Simulation summary

At the r2SCAN on HSE06 geometries level, the Cu-In pair (Cu_Zn–In_Zn) in wurtzite zinc oxide (P6_3mc, no. 186) (charge +1, spin 1/2, about C1 symmetry, nucleus: Cu with 4 O at 1.91 to 2.14 Å, part of the defect and with the most spin) (remark: transition-metal guests' couplings missed their lab check; the orbital term is left out, and may be large) shows an axial ⁶³Cu hyperfine coupling b (A∥ = a + 2b) of -240 MHz.
At the DD-PBE0 on HSE06 geometries level, Cu on Hf's site in HfSiO4 (I41/amd) (charge +1, spin 2, about C1 symmetry, nucleus: Cu with 5 O at 1.93 to 2.06 Å, part of the defect and with the most spin) (remark: transition-metal guests' couplings missed their lab check; a lower, rearranged state exists; the orbital term is left out, and may be large) shows an axial ⁶³Cu hyperfine coupling b (A∥ = a + 2b) of 11.9 MHz.
At the PBEsol on HSE06 geometries level, a substitutional Cu impurity in diamond-cubic germanium (Fd-3m, no. 227) (at the measured lattice, charge -2, spin 1/2, about Cs symmetry, nucleus: Cu with 4 Ge at 2.30 to 2.35 Å, part of the defect, 2.35 Å from the atom with the most spin) (remark: transition-metal guests' couplings missed their lab check; probably depends on the cell's size; sensitive to the k-mesh; rough, as it's sensitive to the k-mesh; the orbital term is left out, and may be large) shows an axial ⁶³Cu hyperfine coupling b (A∥ = a + 2b) of 35.8 MHz.